{"compound": "Zn(IO3)(OH)", "space_group": "Cc", "method": "HSE06", "theoretical direct band gap [eV]": 5.24}
{"compound": "PbHf2O6", "space_group": "P4_2/mnm", "method": "HSE06", "theoretical direct band gap [eV]": 3.23}
{"compound": "Tl2SnAs2O6", "space_group": "P-3m1", "method": "HSE06", "theoretical direct band gap [eV]": 3.44}
{"compound": "MnAsO4", "space_group": "Cmcm", "method": "r2SCAN", "theoretical direct band gap [eV]": 0.33}
{"compound": "SrMgSnS4", "space_group": "Ama2", "method": "HSE06", "theoretical direct band gap [eV]": 3.67}
{"compound": "cubic rubidium calcium fluoride", "experimental value": "band gap = 10.9 eV, density = 3.429 g/cm³ (cubic perovskite, 298 K, X-ray density)", "method": "r²SCAN0", "theoretical direct band gap [eV]": 10.12, "volumetric mass density [g/cm³]": 3.47, "decomposition energy ΔEd (compound minus competing phases) [meV/atom]": -7}
{"compound": "KPdRhF6", "space_group": "Pmmm", "method": "HSE06", "theoretical direct band gap [eV]": 2.24, "volumetric mass density [g/cm³]": 4.22}
{"compound": "SrSnSiO5", "space_group": "C2/c", "method": "r2SCAN", "theoretical direct band gap [eV]": 4.16}